Relaxed structures from a DFT study of Bi on B's site beside a vacancy of N in free-standing monolayer h-BN

They can include metastable forms and reference structures, such as a clean host or a free molecule. Learned potentials proposed many of the starting structures, and made any amorphous part.

A slab (B80BiN80, net moment 1 μB), relaxed in HSE06:
161
Lattice="22.4557 0 0 -11.2278 19.4472 0 0 0 16" pbc="T T F"
Bi -0.002 0.556 6.908
N -9.825 18.723 8.015
N 9.825 18.723 8.023
B 1.391 2.171 8.138
B 21.065 2.171 8.143
N 11.228 16.599 8.199
B -9.952 17.316 8.216
B 9.951 17.317 8.221
N -1.269 3.584 8.295
N 1.269 3.584 8.291
B 0 4.297 8.324
N 2.561 1.436 8.43
N 19.895 1.436 8.438
B 11.228 15.162 8.385
B -8.659 19.417 8.371
B 8.659 19.418 8.38
B 2.513 4.314 8.517
B 19.943 4.315 8.522
N 0 5.732 8.466
N 9.982 14.424 8.487
N 12.474 14.424 8.484
B -8.73 15.138 8.548
N -8.72 16.574 8.489
N 8.721 16.574 8.496
N -2.499 5.75 8.588
N 2.5 5.75 8.585
B -1.248 6.465 8.556
B 1.249 6.465 8.554
N -1.246 7.904 8.636
N 1.247 7.904 8.635
N 11.228 12.257 8.603
B 9.983 12.984 8.582
B 12.473 12.984 8.58
B 8.73 15.138 8.554
B -7.471 17.279 8.647
B 3.785 2.161 8.664
B 18.671 2.161 8.672
N 3.757 3.6 8.659
N 18.7 3.601 8.666
B 3.747 6.476 8.692
B 18.709 6.476 8.695
N -3.743 7.915 8.717
N 3.744 7.915 8.717
B -2.494 8.631 8.699
B 0 8.629 8.665
B 2.494 8.631 8.699
N 0 10.068 8.739
N 9.982 10.093 8.736
N 12.474 10.093 8.735
B 8.736 10.815 8.718
B 11.228 10.818 8.692
B 13.721 10.815 8.716
N -6.238 12.245 8.748
N 8.736 12.255 8.66
N 13.72 12.255 8.657
B -7.486 12.971 8.691
B 7.486 12.971 8.697
N -7.484 14.41 8.671
N 7.485 14.41 8.678
B 7.472 17.279 8.656
N -7.44 18.719 8.67
N 7.441 18.719 8.68
N 5.012 1.439 8.835
N 17.444 1.439 8.844
B 5.001 4.323 8.783
B 17.455 4.323 8.789
N 4.995 5.761 8.77
N 17.461 5.762 8.773
B 6.242 6.485 8.824
B 16.214 6.485 8.826
N 6.24 7.924 8.796
N 8.735 7.929 8.838
N 11.228 7.931 8.849
N 13.721 7.929 8.838
N 16.216 7.924 8.797
B 4.992 8.641 8.761
B 7.488 8.649 8.799
B 14.968 8.649 8.798
B 17.464 8.641 8.76
B 9.982 8.653 8.809
B 12.474 8.653 8.809
N -4.991 10.08 8.764
N -2.494 10.071 8.75
N 2.494 10.071 8.752
N 4.991 10.08 8.767
N 7.488 10.089 8.758
N 14.968 10.089 8.755
B -6.239 10.806 8.756
B -3.741 10.796 8.775
B -1.247 10.792 8.775
B 1.247 10.792 8.777
B 3.742 10.796 8.779
B 6.239 10.805 8.76
N -3.741 12.236 8.814
N -1.246 12.231 8.842
N 1.247 12.231 8.844
N 3.741 12.236 8.819
N 6.239 12.245 8.754
B -4.989 12.96 8.797
B 4.99 12.96 8.804
N -4.987 14.399 8.829
N 4.988 14.399 8.837
B -6.235 15.121 8.763
B 6.235 15.121 8.772
N -6.228 16.559 8.787
N 6.229 16.559 8.796
B -6.214 19.44 8.831
B 6.215 19.44 8.841
B 6.252 2.161 8.925
B 16.204 2.161 8.933
N 6.244 3.604 8.898
N 16.212 3.604 8.904
B 7.49 4.326 8.941
B 14.966 4.326 8.946
N 7.488 5.766 8.896
N 14.968 5.766 8.898
B 8.736 6.489 8.899
B 11.228 6.491 8.921
B 13.72 6.489 8.9
B -2.494 12.955 8.859
B 0 12.953 8.879
B 2.494 12.955 8.863
N -2.493 14.394 8.919
N 0 14.393 8.948
N 2.494 14.394 8.924
B -3.741 15.117 8.904
B 3.742 15.117 8.912
B -4.985 17.278 8.902
B 4.986 17.278 8.911
N -4.975 18.72 8.944
N 7.494 1.439 9.016
N 14.962 1.44 9.023
B 8.738 2.162 9.045
B 13.718 2.162 9.05
N 8.735 3.605 9.013
N 11.228 3.605 9.046
N 13.721 3.605 9.016
B 9.982 4.327 9.008
B 12.474 4.327 9.01
N 9.981 5.768 8.951
N 12.475 5.768 8.952
B -1.247 15.115 8.968
B 1.247 15.115 8.971
N -3.739 16.557 8.957
N -1.246 16.556 9.028
N 1.247 16.556 9.031
N 3.739 16.557 8.965
B -2.493 17.278 9.02
B 2.493 17.278 9.026
N 4.976 18.72 8.954
B -3.734 19.443 9.015
B 3.734 19.443 9.022
N 9.983 1.44 9.087
N 12.473 1.44 9.09
B 11.228 2.163 9.08
B 0 17.278 9.056
N -2.49 18.721 9.058
N 0 18.721 9.092
N 2.49 18.721 9.064
B -1.245 19.443 9.086
B 1.245 19.443 9.088

A slab (B80BiN80, charge -1), relaxed in HSE06:
161
Lattice="22.4557 0 0 -11.2278 19.4472 0 0 0 16" pbc="T T F"
Bi -0.003 0.729 6.773
B 1.446 2.143 7.912
B 21.009 2.143 7.919
N -9.834 18.736 7.995
N 9.835 18.737 8.004
N -1.289 3.578 8.146
N 1.288 3.578 8.139
B 0 4.266 8.172
N 11.228 16.608 8.195
B -9.951 17.348 8.201
B 9.952 17.349 8.205
N 0 5.72 8.346
B -8.669 19.419 8.342
N 2.593 1.442 8.378
N 19.864 1.442 8.391
B 2.508 4.302 8.433
B 19.948 4.302 8.445
B 1.245 6.453 8.448
B 11.228 15.182 8.366
B 8.67 19.419 8.352
N -2.501 5.749 8.515
N 2.501 5.749 8.502
B -1.245 6.452 8.454
N -1.245 7.901 8.536
N 1.245 7.901 8.529
B 9.983 12.995 8.546
N 9.981 14.429 8.459
N 12.476 14.429 8.462
B -8.729 15.15 8.538
B 8.73 15.15 8.534
N -8.715 16.577 8.484
N 8.716 16.577 8.485
N 3.761 3.604 8.636
B 3.743 6.471 8.628
B 18.714 6.471 8.645
N 3.743 7.915 8.637
B -2.491 8.627 8.62
B 0 8.624 8.566
B 2.491 8.627 8.607
N 8.735 12.258 8.617
N 11.228 12.261 8.568
N 13.721 12.258 8.629
B 12.474 12.995 8.551
B 3.785 2.157 8.664
B 18.672 2.157 8.678
N 18.696 3.604 8.651
N 4.995 5.764 8.744
N -3.742 7.915 8.656
B -4.988 8.639 8.716
B 4.989 8.639 8.695
N -4.989 10.08 8.72
N -2.492 10.07 8.685
N 0 10.068 8.659
N 2.492 10.071 8.671
N 4.989 10.081 8.698
N 7.487 10.09 8.71
N 9.982 10.095 8.709
N 12.474 10.095 8.716
N 14.969 10.09 8.73
B -6.237 10.807 8.725
B -3.739 10.796 8.732
B -1.246 10.791 8.719
B 1.246 10.791 8.711
B 3.739 10.796 8.713
B 6.237 10.807 8.704
B 8.735 10.82 8.677
B 11.228 10.824 8.664
B 13.721 10.82 8.691
N -6.236 12.246 8.729
N 6.236 12.246 8.71
B -7.485 12.977 8.674
B 7.485 12.977 8.66
N -7.481 14.412 8.67
N 7.481 14.412 8.659
B -7.475 17.286 8.665
B 7.476 17.286 8.667
N -7.437 18.721 8.684
N 7.438 18.721 8.692
B 4.994 4.321 8.785
B 17.462 4.321 8.801
N 17.462 5.763 8.763
B 6.239 6.485 8.812
B 16.218 6.484 8.83
N 6.24 7.926 8.757
N 8.734 7.931 8.838
N 16.217 7.926 8.778
B 7.487 8.651 8.769
B 9.981 8.656 8.806
B 12.475 8.657 8.814
B 14.97 8.651 8.787
N -3.739 12.235 8.799
N -1.246 12.231 8.824
N 1.246 12.231 8.817
N 3.739 12.236 8.781
B -4.988 12.962 8.795
B 4.988 12.962 8.777
N 4.985 14.398 8.844
B -6.236 15.126 8.788
B 6.236 15.126 8.778
N -6.227 16.56 8.831
N 6.227 16.559 8.827
N 5.017 1.441 8.896
N 17.44 1.441 8.908
N 7.486 5.769 8.927
N 14.97 5.769 8.941
B 8.733 6.491 8.931
B 13.723 6.491 8.942
N 11.228 7.933 8.869
N 13.722 7.931 8.851
B -2.493 12.954 8.865
B 0 12.952 8.881
B 2.493 12.955 8.852
N -4.985 14.398 8.858
B -6.223 19.44 8.883
B 6.224 19.44 8.89
B 6.246 2.161 9.005
B 16.21 2.161 9.014
N 6.242 3.607 8.954
N 16.215 3.606 8.967
B 7.484 4.327 9.005
B 14.972 4.326 9.016
N 9.981 5.771 9.016
N 12.475 5.771 9.021
B 11.228 6.494 8.973
N -2.492 14.392 8.969
N 0 14.39 8.999
N 2.493 14.392 8.958
B -3.742 15.117 8.962
B -1.247 15.113 9.041
B 1.248 15.113 9.036
B 3.742 15.117 8.951
N -3.739 16.555 9.046
N 3.739 16.555 9.039
B -4.99 17.279 8.977
B 4.99 17.279 8.973
N -4.977 18.72 9.032
N 4.977 18.72 9.034
N 7.492 1.441 9.129
N 14.963 1.44 9.133
N 8.733 3.608 9.112
N 13.723 3.608 9.117
B 9.98 4.329 9.102
B 12.476 4.329 9.105
N -1.246 16.553 9.137
N 1.247 16.553 9.133
B -2.496 17.276 9.132
B 2.496 17.276 9.127
B -3.74 19.442 9.127
B 3.741 19.442 9.128
N 9.982 1.441 9.22
N 12.474 1.441 9.219
B 8.734 2.163 9.163
B 11.228 2.164 9.206
B 13.722 2.163 9.165
N 11.228 3.608 9.158
B 0 17.276 9.174
N -2.491 18.719 9.187
N 0 18.719 9.227
N 2.492 18.719 9.184
B -1.247 19.443 9.22
B 1.248 19.442 9.218

A slab (B80BiN80, charge +1), relaxed in rev-vdW-DF2:
161
Lattice="22.5838 0 0 -11.2919 19.5581 0 0 0 16" pbc="T T F"
Bi -0.002 0.409 6.981
N -9.874 18.796 8.038
N 9.873 18.796 8.043
N 11.292 16.669 8.222
B -10.01 17.369 8.252
B 10.009 17.369 8.256
B 11.292 15.216 8.424
B -8.725 19.522 8.443
B 8.725 19.522 8.449
N 2.481 1.437 8.544
N 20.103 1.437 8.549
B 1.297 2.222 8.494
B 21.287 2.222 8.497
N 10.039 14.492 8.531
N 12.544 14.492 8.528
N -8.777 16.656 8.537
N 8.777 16.656 8.543
N -1.245 3.624 8.57
N 1.245 3.624 8.568
B 0 4.375 8.597
N 11.292 12.316 8.639
B 10.039 13.04 8.624
B 12.545 13.04 8.621
B 8.781 15.205 8.602
B 13.803 15.205 8.596
B 3.768 2.176 8.709
B 18.816 2.176 8.714
N 3.757 3.618 8.725
N 18.827 3.618 8.729
B 2.524 4.36 8.668
B 20.06 4.36 8.67
N -2.509 5.794 8.711
N 0 5.798 8.665
N 2.509 5.794 8.71
B -1.26 6.53 8.707
B 1.26 6.53 8.707
N 10.038 10.142 8.748
N 12.546 10.142 8.746
B 8.785 10.867 8.745
B 11.292 10.866 8.712
B 13.799 10.867 8.741
N 8.786 12.317 8.7
N 13.798 12.316 8.695
B 7.53 13.036 8.739
B 15.054 13.036 8.732
N -7.53 14.486 8.714
N 7.53 14.486 8.722
B -7.52 17.37 8.685
B 7.521 17.37 8.694
N -7.505 18.826 8.717
N 7.505 18.826 8.726
N 5.005 1.449 8.816
N 17.579 1.449 8.823
B 5.024 4.349 8.799
B 17.56 4.349 8.802
N 5.017 5.793 8.798
N 17.567 5.793 8.799
B 3.771 6.524 8.766
B 6.278 6.521 8.827
B 16.306 6.522 8.826
B 18.813 6.525 8.766
N -3.765 7.967 8.784
N -1.255 7.967 8.754
N 1.256 7.967 8.755
N 3.765 7.967 8.787
N 6.274 7.967 8.815
N 8.784 7.968 8.823
N 11.292 7.968 8.821
N 13.8 7.968 8.821
N 16.31 7.967 8.811
B -2.513 8.696 8.785
B 0 8.697 8.774
B 2.513 8.696 8.787
B 5.023 8.694 8.806
B 7.531 8.694 8.809
B 10.039 8.694 8.799
B 12.545 8.694 8.797
B 15.053 8.694 8.805
B 17.561 8.694 8.802
N -5.02 10.14 8.808
N -2.51 10.14 8.818
N 0 10.139 8.82
N 2.51 10.14 8.822
N 5.02 10.14 8.814
N 7.53 10.142 8.785
N 15.054 10.142 8.779
B -3.767 10.866 8.827
B -1.256 10.867 8.84
B 1.256 10.867 8.842
B 3.767 10.866 8.832
B 6.277 10.865 8.799
B 16.307 10.865 8.792
N -6.276 12.314 8.788
N 6.276 12.314 8.795
B -5.021 13.036 8.832
B 5.021 13.036 8.84
B -6.274 15.205 8.793
B 6.274 15.205 8.801
N -6.273 16.655 8.807
N 6.274 16.656 8.816
B -6.261 19.552 8.838
B 6.261 19.553 8.846
N 7.521 1.45 8.947
B 6.272 2.174 8.88
B 16.312 2.174 8.886
N 6.268 3.621 8.86
N 8.78 3.623 8.933
N 13.804 3.623 8.935
N 16.316 3.621 8.864
B 7.53 4.348 8.889
B 10.038 4.348 8.929
B 12.546 4.348 8.93
B 15.054 4.348 8.89
N 7.527 5.794 8.862
N 10.037 5.795 8.889
N 12.547 5.795 8.889
N 15.057 5.794 8.861
B 8.785 6.521 8.861
B 11.292 6.521 8.869
B 13.799 6.521 8.859
N -3.765 12.312 8.853
N -1.255 12.312 8.882
N 1.255 12.312 8.884
N 3.766 12.312 8.859
B -2.511 13.037 8.888
B 0 13.038 8.907
B 2.511 13.037 8.893
N -5.02 14.485 8.852
N -2.511 14.486 8.926
N 0 14.486 8.949
N 2.511 14.486 8.931
N 5.021 14.485 8.86
B -3.765 15.209 8.91
B 3.766 15.209 8.917
N -3.766 16.659 8.942
N 3.767 16.659 8.949
B -5.019 17.38 8.898
B 5.019 17.38 8.906
N -5.018 18.833 8.922
N 5.018 18.833 8.93
B 7.531 -0.001 8.962
B 10.038 0.001 9.009
B 12.546 0.001 9.011
B 15.053 0 8.968
N 10.035 1.45 8.996
N 12.549 1.45 8.998
N 15.063 1.45 8.952
B 8.781 2.175 8.963
B 11.292 2.175 8.987
B 13.803 2.175 8.967
N 11.292 3.623 8.956
B -1.255 15.21 8.959
B 1.255 15.21 8.962
N -1.256 16.66 8.992
N 1.256 16.66 8.995
B -2.51 17.383 8.983
B 0 17.384 9.007
B 2.51 17.383 8.988
N -2.511 18.834 8.996
N 0 18.834 9.019
N 2.511 18.834 9.001

A slab (B80BiN80, net moment 1 μB), relaxed in rev-vdW-DF2:
161
Lattice="22.5838 0 0 -11.2919 19.5581 0 0 0 16" pbc="T T F"
Bi -0.012 0.58 6.892
N -9.881 18.829 8.018
N 9.881 18.832 8.049
B 1.393 2.183 8.13
B 21.185 2.184 8.162
N 11.292 16.695 8.186
B -10.01 17.416 8.212
B 10.01 17.418 8.223
N -1.277 3.605 8.304
N 1.272 3.605 8.271
B -0.002 4.324 8.311
N 2.571 1.446 8.427
N -0.002 5.768 8.442
N 10.039 14.507 8.443
B 11.292 15.248 8.356
B -8.712 19.531 8.376
B 8.712 19.531 8.418
N 20.013 1.446 8.478
B 2.526 4.342 8.476
B 20.057 4.341 8.54
N 2.513 5.786 8.526
B -1.257 6.505 8.544
B 1.255 6.505 8.506
N 11.293 12.327 8.539
B 10.039 13.058 8.519
B 12.545 13.059 8.538
N 12.546 14.507 8.456
B -8.78 15.226 8.542
B 8.78 15.225 8.524
N -8.771 16.67 8.492
N 8.771 16.67 8.494
B 3.804 2.176 8.646
N 3.777 3.624 8.618
N -2.514 5.785 8.596
B 3.769 6.516 8.615
N -1.254 7.952 8.618
N 1.253 7.953 8.579
N 3.765 7.963 8.63
B -0.001 8.681 8.627
B 2.508 8.684 8.625
N 10.039 10.15 8.646
B 8.785 10.877 8.63
B 11.293 10.879 8.617
N 8.785 12.325 8.583
N 13.799 12.326 8.626
B 7.529 13.046 8.63
N 7.526 14.493 8.635
B 18.781 2.175 8.715
N 18.808 3.623 8.7
B 5.03 4.35 8.723
N 5.024 5.797 8.688
B 6.279 6.524 8.732
B 18.816 6.515 8.707
N -3.764 7.962 8.723
N 6.276 7.971 8.698
N 8.785 7.975 8.74
B -2.509 8.683 8.695
B 5.021 8.692 8.666
B 7.531 8.699 8.701
B 10.039 8.702 8.718
B 12.546 8.703 8.745
N -2.508 10.131 8.748
N -0.001 10.129 8.703
N 2.508 10.132 8.68
N 5.019 10.14 8.675
N 7.531 10.147 8.665
N 15.053 10.148 8.732
N 12.546 10.15 8.67
B 1.254 10.857 8.727
B 3.763 10.861 8.7
B 6.274 10.869 8.671
B 13.799 10.878 8.676
N 6.273 12.316 8.677
B -7.529 13.047 8.684
B 5.017 13.036 8.742
N -7.528 14.494 8.675
B 6.271 15.209 8.745
B -7.517 17.38 8.662
B 7.517 17.379 8.671
N -7.486 18.828 8.683
N 7.488 18.826 8.719
N 5.039 1.451 8.822
N 6.279 3.627 8.844
B 17.556 4.349 8.817
N 7.531 5.8 8.807
N 17.562 5.796 8.791
B 8.786 6.527 8.808
B 16.307 6.524 8.829
N 11.292 7.975 8.768
N 13.799 7.975 8.796
N 16.308 7.971 8.792
B -5.02 8.692 8.763
B 15.053 8.7 8.775
N -5.019 10.139 8.768
B -6.275 10.869 8.752
B -3.763 10.86 8.783
B -1.254 10.857 8.762
N -6.275 12.317 8.752
N -3.763 12.308 8.829
N -1.254 12.304 8.838
N 1.253 12.304 8.806
N 3.762 12.308 8.753
B -5.019 13.036 8.814
B 2.508 13.032 8.819
N 5.016 14.482 8.798
B -6.272 15.21 8.782
N -6.267 16.656 8.81
N 6.266 16.654 8.799
B -6.253 19.554 8.838
N 17.547 1.449 8.89
B 6.287 2.177 8.898
N 16.307 3.626 8.933
B 7.533 4.352 8.874
N 10.039 5.801 8.874
N 12.546 5.802 8.906
N 15.054 5.8 8.892
B 11.292 6.528 8.851
B 13.799 6.527 8.868
B -2.509 13.031 8.872
B 0 13.03 8.865
N -5.018 14.483 8.854
N -2.509 14.479 8.941
N 0 14.478 8.948
N 2.508 14.479 8.9
B -3.764 15.205 8.933
B 3.763 15.205 8.892
B -5.017 17.379 8.927
B 5.016 17.377 8.925
B 6.254 19.551 8.883
B 7.535 -0.001 9.021
N 7.535 1.451 9
B 8.787 2.177 9.019
B 16.299 2.175 8.97
N 8.785 3.627 8.96
N 11.292 3.627 9.013
N 13.799 3.627 9.016
B 10.039 4.353 8.953
B 12.545 4.353 8.983
B 15.052 4.352 8.954
B -1.255 15.204 8.985
B 1.254 15.203 8.967
N -3.762 16.654 8.987
N 1.254 16.652 9.041
N 3.761 16.653 8.968
B -2.509 17.379 9.045
B 2.508 17.378 9.039
N -5.007 18.83 8.959
N 5.007 18.828 8.986
B 10.039 -0.001 9.094
N 12.545 1.45 9.097
N 15.05 1.449 9.054
N 10.039 1.45 9.077
B 11.292 2.177 9.069
B 13.797 2.176 9.063
N -1.254 16.653 9.05
B 0 17.378 9.074
N -2.506 18.83 9.073
N 0 18.83 9.108
N 2.505 18.829 9.086
B 1.253 19.556 9.105
B 3.758 19.555 9.052

A slab (B80BiN80, charge -1), relaxed in rev-vdW-DF2:
161
Lattice="22.5838 0 0 -11.2919 19.5581 0 0 0 16" pbc="T T F"
Bi -0.001 0.743 6.798
B 1.447 2.163 7.968
B 21.137 2.163 7.972
N -9.889 18.841 8.046
N 9.889 18.841 8.05
N -1.294 3.603 8.212
N 1.294 3.603 8.21
B 0 4.297 8.248
N 11.292 16.701 8.243
B -10.009 17.445 8.249
B 10.009 17.445 8.251
N 2.6 1.453 8.435
N 19.984 1.453 8.439
N 0 5.756 8.446
B 11.292 15.268 8.429
B -8.722 19.533 8.392
B 8.722 19.533 8.396
B 2.52 4.33 8.509
B 20.063 4.33 8.511
N 10.037 14.512 8.533
N 12.546 14.512 8.532
N -8.766 16.672 8.535
N 8.766 16.672 8.538
N -2.514 5.784 8.6
N 2.514 5.784 8.598
B -1.252 6.492 8.557
B 1.251 6.492 8.556
B 10.039 13.07 8.63
B 12.544 13.07 8.63
B -8.78 15.237 8.6
B 8.779 15.237 8.602
B 3.802 2.171 8.713
B 18.781 2.171 8.717
N 3.781 3.626 8.693
N 18.802 3.626 8.696
B 3.763 6.51 8.725
B 18.821 6.51 8.727
N -1.252 7.947 8.656
N 1.252 7.947 8.655
B -2.505 8.677 8.734
B 0 8.674 8.691
B 2.505 8.677 8.733
B 11.292 10.888 8.743
N 8.784 12.33 8.712
N 11.292 12.332 8.652
N 13.799 12.33 8.712
N -7.525 14.495 8.735
N 7.524 14.495 8.737
B -7.518 17.386 8.707
B 7.518 17.386 8.711
N -7.481 18.829 8.723
N 7.481 18.829 8.728
B 5.022 4.347 8.836
B 17.561 4.346 8.839
N 5.023 5.798 8.816
N 17.561 5.798 8.819
N -3.763 7.961 8.756
N 3.763 7.961 8.754
N 6.275 7.973 8.847
N 16.309 7.973 8.849
B -5.017 8.69 8.809
B 5.017 8.69 8.807
N -5.018 10.139 8.82
N -2.506 10.128 8.799
N 0 10.125 8.782
N 2.506 10.128 8.798
N 5.017 10.139 8.818
N 7.53 10.15 8.811
N 15.054 10.15 8.812
N 10.038 10.155 8.788
N 12.545 10.155 8.789
B -6.273 10.871 8.815
B -3.761 10.858 8.834
B -1.253 10.853 8.829
B 1.253 10.853 8.828
B 3.761 10.858 8.833
B 6.273 10.871 8.814
B 8.784 10.884 8.77
B 13.799 10.884 8.771
N -6.272 12.317 8.814
N 6.272 12.317 8.814
B -7.528 13.052 8.753
B 7.528 13.052 8.754
B -6.271 15.213 8.839
B 6.271 15.213 8.841
N 5.045 1.45 8.922
N 17.539 1.45 8.925
B 6.274 6.523 8.878
B 16.31 6.523 8.881
N 8.784 7.978 8.896
N 11.292 7.979 8.909
N 13.799 7.978 8.898
B 7.529 8.702 8.853
B 10.038 8.707 8.866
B 12.546 8.707 8.867
B 15.055 8.702 8.854
N -3.761 12.306 8.885
N -1.253 12.301 8.911
N 1.253 12.301 8.911
N 3.761 12.306 8.884
B -5.017 13.037 8.871
B -2.508 13.029 8.936
B 2.507 13.029 8.936
B 5.017 13.037 8.871
N -5.014 14.482 8.911
N 5.014 14.482 8.913
N -6.262 16.656 8.866
N 6.262 16.656 8.87
B -6.258 19.553 8.908
B 6.258 19.553 8.912
B 6.282 2.174 9.016
B 16.301 2.174 9.019
N 6.278 3.627 8.978
N 16.305 3.627 8.98
B 7.528 4.351 9.02
B 15.055 4.351 9.022
N 7.53 5.802 8.962
N 10.038 5.804 9.024
N 12.546 5.804 9.025
N 15.054 5.802 8.964
B 8.783 6.529 8.964
B 11.292 6.531 8.989
B 13.801 6.529 8.965
B 0 13.027 8.954
N -2.507 14.477 9.009
N 0 14.475 9.037
N 2.506 14.477 9.009
B -3.763 15.205 8.996
B 3.763 15.205 8.997
B -5.017 17.38 8.994
B 5.017 17.38 8.997
N -5.004 18.829 9.04
N 5.004 18.829 9.043
N 7.537 1.45 9.119
N 15.047 1.45 9.121
B 8.785 2.176 9.145
B 13.799 2.176 9.146
N 8.784 3.628 9.102
N 11.292 3.628 9.137
N 13.799 3.628 9.104
B 10.037 4.354 9.093
B 12.546 4.354 9.093
B -1.254 15.202 9.064
B 1.254 15.202 9.064
N -3.759 16.652 9.056
N -1.253 16.651 9.133
N 1.253 16.651 9.133
N 3.759 16.652 9.058
B -2.509 17.378 9.126
B 2.509 17.378 9.127
B -3.76 19.555 9.118
B 3.76 19.555 9.121
N 10.039 1.45 9.192
N 12.544 1.45 9.193
B 11.292 2.176 9.18
B 0 17.377 9.162
N -2.504 18.828 9.167
N 0 18.828 9.202
N 2.504 18.828 9.169
B -1.254 19.555 9.194
B 1.254 19.555 9.195
